DFT results

Formula; Symmetry; System; Method; VBM depth below vacuum [eV]
Ti2Mn2CoIrSi2; P-4m2, #115; (100) facet, TiMnIrSi-terminated, with TiMnCoSi beneath, from the bulk band edges; r²SCAN; 4.4
Cs2P3; Fmmm, #69; (111) facet, Cs-terminated, with P, Cs and P beneath, from the bulk band edges; r2SCAN+rVV10; 2.5
tetragonal spinel LiZnNbO4; -; (110) facet, terminated by a half layer of Zn, with Li2O2 beneath, from the bulk band edges; HSE; 7.5
PbZrO3; I4/mcm, #140; (001) facet, ZrO2-terminated, with PbO beneath, from the bulk band edges; HSE; 5.3
Ca2AlSbO6; P2_1/c, #14; (001) facet, Ca2O2-terminated, with 2 O beneath, from the bulk band edges; r²SCAN; 4.8
Ba2Ge2Te5; Pna2_1, #33; (010) facet, Te-terminated, with Ge, Te, Ba, Ba and Te beneath, from the bulk band edges; r2SCAN+rVV10; 4.8
C2H3KS3; P2_1/c, #14; (001) facet, S-terminated, with H beneath, from the bulk band edges; HSE; 6.0
Cu2MgGeSe4; I-42m, #121; (101) facet, terminated by a half layer of Mg, with Se beneath, from the bulk band edges; HSE; 6.0